Calculated properties

Task: estimate the r2SCAN+rVV10 result for hexagonal Ru(10-11) on a tetragonal SrCu₂O₂(100) substrate (remark: this method failed a lab check: work of separation).
Answer: work of separation per unit area 1.96 J m⁻²

Q: What does r2SCAN+rVV10 give for cubic ScRh₃(100) on a cubic BaO(100) substrate, lattice match 2 (remark: this method failed a lab check: work of separation)?
A: The work of separation per unit area is 1.24 J m⁻².

Task: estimate the r2SCAN+rVV10 result for tetragonal SnO₂(100) on a rhombohedral TeO₃(10-11) substrate.
Answer: work of separation per unit area 2.20 J m⁻², shortest distance across the interface 1.99 Å and interface dipole Δ -1.21 eV

Task: estimate the r2SCAN+rVV10 result for the rock salt-type ZrN(110)–Rh(111) interface.
Answer: interface separation energy 3.82 J m⁻², work of adhesion Wad (at most 2γ_metal) 3.82 J m⁻², wetting angle 64.5 ° and vertical distance across the interface 2.14 Å

Task: estimate the r2SCAN+rVV10 result for cubic SrCl₂(111) on a rhombohedral CdCl₂(0001) substrate.
Answer: work of separation per unit area 0.143 J m⁻², shortest distance across the interface 3.28 Å and interface dipole Δ 0.0793 eV

Q: What does r2SCAN+rVV10 give for the Ti-terminated tetragonal perovskite-type PbTiO₃(100)–Ni(001) interface (remark: this method failed a lab check: a work of adhesion's change between two substrates)?
A: The interface separation energy is 2.04 J m⁻², the work of adhesion Wad (at most 2γ_metal) is 2.04 J m⁻² and the wetting angle is 107 °.

Q: What does r2SCAN+rVV10 give for cubic Au(111) on an orthorhombic AlGaN₂(010) [wurtzite (10-10)] substrate (remark: this method failed a lab check: work of separation)?
A: The work of separation per unit area is 1.68 J m⁻².

Q: What does r2SCAN+rVV10 give for F-43m ZnTe(110) on Fm-3m Cs2SnCl6(110)?
A: The work of separation per unit area is 0.115 J m⁻², the shortest distance across the interface is 3.53 Å and the interface dipole Δ is -0.0407 eV.

Task: estimate the r2SCAN+rVV10 result for P-3m1 CaZn2As2(10-11) on P63mc ZnO(10-10).
Answer: work of separation per unit area 1.13 J m⁻², shortest distance across the interface 2.00 Å and interface dipole Δ -0.442 eV

Q: What does r2SCAN+rVV10 give for cubic KMgF₃(100) on a tetragonal BaTiO₃(100) substrate, lattice match 3?
A: The work of separation per unit area is 0.826 J m⁻², the shortest distance across the interface is 2.11 Å and the interface dipole Δ is -0.521 eV.

Task: estimate the r2SCAN+rVV10 result for trigonal CaI₂(0001) on a GaSe(0001) [P6₃/mmc] substrate.
Answer: work of separation per unit area 0.173 J m⁻², shortest distance across the interface 3.87 Å and interface dipole Δ -0.113 eV

Task: estimate the r2SCAN+rVV10 result for Fd-3m C(100) on C2/c Nb2O5(111).
Answer: work of separation per unit area 1.36 J m⁻², shortest distance across the interface 1.38 Å and interface dipole Δ 0.682 eV

Task: estimate the r2SCAN+rVV10 result for cubic TaC(100) on a monoclinic Ta₂Se₃(10-1) substrate.
Answer: work of separation per unit area 0.929 J m⁻², shortest distance across the interface 2.71 Å and contact potential difference -0.880 eV

Task: estimate the r2SCAN+rVV10 result for cubic SrS(100) on a cubic InAs(110) substrate, lattice match 2.
Answer: work of separation per unit area 0.531 J m⁻², shortest distance across the interface 2.69 Å and interface dipole Δ -1.21 eV

Task: estimate the r2SCAN+rVV10 result for cubic RbI(100) on an orthorhombic ScAlN₂(010) [wurtzite (10-10)] substrate.
Answer: work of separation per unit area 0.838 J m⁻², shortest distance across the interface 2.91 Å and interface dipole Δ -0.427 eV

Task: estimate the r2SCAN+rVV10 result for trigonal La₂O₃(01-11) on a cubic Ge(111) substrate, lattice match 2.
Answer: work of separation per unit area 1.49 J m⁻², shortest distance across the interface 1.86 Å and interface dipole Δ -2.37 eV

Task: estimate the r2SCAN+rVV10 result for Fm-3m BaO(100) on R-3 La4Ti3O12(0001), fit 2.
Answer: work of separation per unit area 1.13 J m⁻², shortest distance across the interface 2.26 Å and interface dipole Δ -0.900 eV

Q: What does r2SCAN+rVV10 give for tetragonal ZrO₂(001) on a monoclinic ZrSe₃(001) substrate?
A: The work of separation per unit area is 0.387 J m⁻², the shortest distance across the interface is 3.18 Å and the interface dipole Δ is 0.849 eV.

Q: What does r2SCAN+rVV10 give for cubic Mo(110) on a W(110) [Im-3m] substrate?
A: The work of separation per unit area is 7.22 J m⁻², the shortest distance across the interface is 2.72 Å and the contact potential difference is -0.316 eV.

Task: estimate the r2SCAN+rVV10 result for 4H SiC(11-20) on an orthorhombic Si₂N₂O(110) substrate.
Answer: work of separation per unit area 3.49 J m⁻², shortest distance across the interface 1.77 Å and interface dipole Δ 0.388 eV

Q: What does r2SCAN+rVV10 give for rhombohedral NaBiO₃(0001) on a rhombohedral La₄Ti₃O₁₂(0001) substrate?
A: The work of separation per unit area is 1.42 J m⁻², the shortest distance across the interface is 2.29 Å and the interface dipole Δ is -1.04 eV.

Task: estimate the r2SCAN+rVV10 result for cubic Au(111) on a cubic K₂PdCl₆(111) substrate (remark: this method failed a lab check: work of separation).
Answer: work of separation per unit area 0.661 J m⁻²

Task: estimate the r2SCAN+rVV10 result for tetragonal Ta₂Ni(101) on a hexagonal Li₃N(11-20) substrate (remark: this method failed a lab check: work of separation).
Answer: work of separation per unit area 3.08 J m⁻²

Q: What does r2SCAN+rVV10 give for cubic LiI(110) on a tetragonal AgInS₂(101) substrate?
A: The work of separation per unit area is 0.592 J m⁻², the shortest distance across the interface is 2.33 Å and the interface dipole Δ is -0.526 eV.